When gaseous Ir(C2H5)F5 is calculated with PW6B95-D3(BJ)//ωB97X-D3(BJ) (remark: strong spin-orbit coupling is left out), the energy of the doublet relative to the quartet is 8.6 kJ/mol. We ran ωB97M-V//ωB97X-D3(BJ) on gaseous Co(NH2NH)(tmeda)Cl (tmeda: tetramethylethylenediamine) and found that its energy of the doublet relative to the quartet is 32.6 kJ/mol. We ran r2SCAN-D4//ωB97X-D3(BJ) on gaseous RhCl2 (remark: the doublet is spin-contaminated, so the true gap may be twice this) and found that its energy of the doublet relative to the quartet is 32.6 kJ/mol. When gaseous Co(SiH2Cl)Cl is calculated with ωB97M-V//ωB97X-D3(BJ), the energy of the doublet relative to the quartet is 21.1 kJ/mol. When gaseous CoO(CO)3 is calculated with r2SCAN-D4//ωB97X-D3(BJ) (remark: the doublet is spin-contaminated, so the true gap may be twice this), the energy of the doublet relative to the quartet is 18.3 kJ/mol. When gaseous Co(thd)2 (thd: 2,2,6,6-tetramethyl-3,5-heptanedionato) is calculated with r2SCAN-D4//PBE0-D3(BJ), the energy of the doublet relative to the quartet is 9.0 kJ/mol. When gaseous Co(acnac)2 (acnac: 4-methylamino-3-penten-2-onato) is calculated with ωB97M-V//PBE0-D3(BJ) (remark: a ground state's spin is unsure), the energy of the doublet relative to the quartet is 37.0 kJ/mol. We ran PBE0-D3(BJ) on gaseous Co(iPr-amd)2 (iPr-amd: N,N'-diisopropylacetamidinato) and found that its energy of the doublet relative to the quartet is 60.4 kJ/mol.